## L12 TiIr3 (space group Pm-3m, no. 221), pressure: 5 GPa
DFT-r2SCAN results
remark: without LO-TO splitting
highest optical phonon frequency at Γ: 219 cm⁻¹

## PbZn3Se4 (space group R3m, no. 160)
PET-MAD-S 1.6+D3(BJ) (machine-learned potential) results
remark: without LO-TO splitting
highest optical phonon frequency at Γ: 220 cm⁻¹

## TiVGe (space group Pmm2, no. 25)
DFT-PBEsol results
remark: without LO-TO splitting
highest optical phonon frequency at Γ: 374 cm⁻¹

## Ga2Al5N7 (space group R3m)
PET-OMat-S+D3(BJ) (machine-learned potential) results
remark: without LO-TO splitting
highest optical phonon frequency at Γ: 822 cm⁻¹

## TiAuZnSn (space group Pmmm, no. 47)
SG4 results
remark: without LO-TO splitting
highest optical phonon frequency at Γ: 258 cm⁻¹

## AgInSO5 (space group C2/c, no. 15)
DFT-r2SCAN results
remark: without LO-TO splitting
highest optical phonon frequency at Γ: 1093 cm⁻¹

## MnNi5 (space group Cmmm, no. 65), sheared by +2.25% between the [100] and [010] axes
DFT-r2SCAN results
remark: without LO-TO splitting
highest optical phonon frequency at Γ: 289 cm⁻¹

## NbMoCuAl3 (space group R3m, no. 160)
DFT-PBEsol results
remark: without LO-TO splitting
highest optical phonon frequency at Γ: 562 cm⁻¹

## Au2HgCl2Br2 (space group C2), on the lattice of Ag2HgCl2Br2
DFT-HSE06 results
remark: without LO-TO splitting
highest optical phonon frequency at Γ: 303 cm⁻¹

## Cd5Hg2S6Se (space group Imm2, no. 44)
DFT-r2SCAN results
remark: without LO-TO splitting
highest optical phonon frequency at Γ: 286 cm⁻¹

## LaY2NC2 (space group P-3m1, no. 164), biaxially strained by -1% in the (0001) plane
DFT-PBEsol results
remark: without LO-TO splitting
highest optical phonon frequency at Γ: 467 cm⁻¹

## ZrSe2 (space group R-3m, no. 166)
optB88-vdW results
remark: without LO-TO splitting
highest optical phonon frequency at Γ: 238 cm⁻¹

## Ti4CoP (space group I422, no. 97)
PET-OMat-S (machine-learned potential) results
remark: without LO-TO splitting
highest optical phonon frequency at Γ: 376 cm⁻¹

## L12 MnNi3 (space group Pm-3m, no. 221), biaxially strained by -1.6% in the (001) plane
DFT-HSE06 results
remark: without LO-TO splitting
highest optical phonon frequency at Γ: 301 cm⁻¹

## SrGeTa2O8 (space group C2/m, no. 12), same cell size and shape as SrGeV2O8
DFT-r2SCAN results
remark: without LO-TO splitting
highest optical phonon frequency at Γ: 941 cm⁻¹

## Hf2MnRh (space group P4/mmm, no. 123)
PET-OMat-S (machine-learned potential) results
remark: without LO-TO splitting
highest optical phonon frequency at Γ: 234 cm⁻¹